When triclinic K₄ThO₄ [P-1] is calculated with r2SCAN, the mass density is 3.68 g/cm³, the energy relative to competing phases is 89 meV per atom and the E_coh is 4.48 eV/atom.
When trigonal TmAl₂Ge₂ [P-3m1] is calculated with r2SCAN, the mass density is 6.07 g/cm³, the energy relative to competing phases is -6 meV per atom and the total DOS at the Fermi energy is 0.27 per eV per atom.
We ran r2SCAN on trigonal CuScS₂ [P3m1] and found that its net magnetic moment μ is 0.00 Bohr magnetons per atom.
When the monoclinic Al₂TeSe₂(010) surface [Cc] is calculated with r²SCAN+rVV10, the ionization potential is 5.80 eV.
We ran r²SCAN+rVV10 on orthorhombic Mg₂ZnTe₃ [Cmc2₁] and found that its calculated minimum direct band gap is 2.73 eV.
When the monoclinic SrWN₃(010) surface [C2/m] is calculated with r2SCAN, the surface energy is 1.00 J m⁻².
We ran r²SCAN+U+rVV10 on Cu2Mg(PO4)2 [P1] and found that its average volume per atom is 10.8 A^3/atom.
We ran r2SCAN on orthorhombic Ag₃SbS₄ [Pmn2₁] and found that its average volume per atom is 24.2 A^3/atom.
We ran r²SCAN+rVV10 on triclinic Cu₂ZnSnTe₂Se₂ [P1] and found that its rigidity modulus is 25 GPa and its Young's modulus is 67 GPa.
We ran r2SCAN on Ca2Pt3Al9 [Cmcm] and found that its rigidity modulus is 86 GPa and its Young's modulus is 207 GPa.
When chalcopyrite-type CuPN₂ is calculated with a thermal average over PBEsol's bands (fitted to HSE06's, with spin-orbit coupling), the valence-band conductivity effective mass based on HSE06 bands is 2.926 m₀.
We ran r2SCAN on monoclinic TlZnAsO₄ [P2₁] and found that its mass density is 6.02 g/cm³, its energy relative to competing phases is -31 meV per atom and its E_coh is 3.97 eV/atom.
We ran HSE06 on rock-salt RaS and found that its calculated band-gap energy is 3.31 eV.
We ran r²SCAN+rVV10 on FeSbS [P21/c] and found that its formation energy per atom is -0.29 eV/atom.
We ran hybrid HSE06, Reuss's bound at 300 K on CuAu-I ordered InGaAs₂ [P-4m2] and found that its Reuss bulk modulus BR at 300 K (HSE06) is 62.4 GPa.
We ran r²SCAN+rVV10 on orthorhombic ScTeSe [Cmcm] and found that its mass density is 5.26 g/cm³, its energy relative to competing phases is 68 meV per atom, its E_coh is 4.57 eV/atom and its total DOS at the Fermi energy is 0.198 per eV per atom.
When rhombohedral Cs₂NaCrF₆ [R-3m] is calculated with r²SCAN+U, the rigidity modulus is 20 GPa and the Young's modulus is 52 GPa.
We ran PBE0 on orthorhombic Sr₂La₂O₅ [Cmce] and found that its average volume per atom is 15.9 A^3/atom.
When TiTa3C4 [Pm-3m] is calculated with G0W0 from r²SCAN, the G0W0 electron lifetime at 2 eV is 8.7 fs, the electron IMFP at 2 eV (G0W0) is 3.9 nm, the electron IMFP at 5 eV (G0W0) is 1.5 nm, the inelastic lifetime τ of 2 eV holes in the G0W0 approximation is 14.0 fs and the G0W0 hole inelastic mean free path at 2 eV is 10.1 nm.
We ran r²SCAN+rVV10 on tetragonal LiSr₄CuO₄(CO₃)₂ [I-42m] and found that its calculated band-gap energy is 1.50 eV.
When tetragonal ThGeO₄ [I4₁/amd] is calculated with r2SCAN, the ω_max(Γ) without LO-TO splitting is 827 1/cm and the total IR intensity per unit volume between 770 and 1250 cm⁻¹ is 0.00 km/mol per Å³.
When orthorhombic Cu₂S₃ [Fdd2] is calculated with r²SCAN+rVV10, the average volume per atom is 18.2 A^3/atom.
We ran r2SCAN on ilmenite NaNbO₃ and found that its κ_lat along the a axis at 300 K from the phonon Boltzmann equation in r2SCAN is 6.10 W/m·K, its r2SCAN lattice thermal conductivity κL in the b direction at 300 K from the phonon Boltzmann equation is 6.10 W/m·K, its κL,c(300 K) from DFT (r2SCAN) + phonon BTE is 2.85 W/m·K, its phonon mean free path at 50% cumulative lattice thermal conductivity at 300 K (BTE, r2SCAN) is 22.7 nm, its average lattice thermal conductivity κL at 300 K without isotope scattering (Boltzmann transport equation, r2SCAN) is 5.02 W/m·K and its four-phonon contribution to the total scattering rate of heat-carrying phonons at 300 K (BTE, r2SCAN) is 6.8 %.
When Sc2Rh5ZnB2 [P4/mbm] is calculated with r²SCAN+rVV10, the net magnetic moment μ is 0.00 Bohr magnetons per atom.
We ran r²SCAN+U on orthorhombic ScVO₃ [Ibca] and found that its mass density is 4.29 g/cm³ and its energy relative to competing phases is 11 meV per atom.
As measured, Y2Ge2O7 (P41212) has a refractive index of 1.84. When pyrochlore Y₂Ge₂O₇ [Fd-3m] is calculated with an independent-particle absorption spectrum (r²SCAN, shifted to HSE06's gap), the calculated absorption onset relative to the band gap is 0.41 eV, the optical anisotropy Δn (589 nm) is 0.000 and the RI at 589 nm is 1.98.
We ran r²SCAN+U on the wolframite-type MgWO₄(010) surface and found that its surface energy is 0.67 J m⁻².
We ran HSEsol, of the electrons alone, at long wavelengths on tetragonal MgAl₂SnAs₄ [I-42m] and found that its birefringence is 0.052 and its refractive index (RI) is 2.974.
When orthorhombic CaUPt₂Ge₂ [Pmn2₁] is calculated with r2SCAN, the mass density is 11.41 g/cm³, the energy relative to competing phases is 11 meV per atom, the E_coh is 5.37 eV/atom and the total DOS at the Fermi energy is 0.52 per eV per atom.
We ran r2SCAN on orthorhombic Y₃InSe₆ [Cmc2₁] and found that its calculated Kane parameter Ep for the transition across the lowest direct bandgap is 0.00 eV.
When cubic MgNi₃C [Pm-3m] is calculated with r2SCAN, the average volume per atom is 10.8 A^3/atom.
When 1T-LiTiS₂ [P-3m1] is calculated with r²SCAN+rVV10, the formation energy per atom is -1.65 eV/atom.